First-principles data

interfacial diffusion of Ta at the Cu(111)/β-Si3N4(0001) coincidence interface, 9:1 surface unit cells, twist angle 0°, in-plane strain in Si3N4 of -0.3% and -0.3% / r2SCAN meta-GGA (remark: this method missed its lab check; an idealized interface) / migration barrier of the pair of substitutional Ta and a vacancy on Cu sites (along [-101]) 1.30 eV / migration barrier of the pair of substitutional Ta and a vacancy on Cu sites (along [1-21]) 1.30 eV / migration barrier of the Ta interstitial or interstitialcy (along [-101]) 1.34 eV / migration barrier of the Ta interstitial or interstitialcy (along [1-21]) 1.34 eV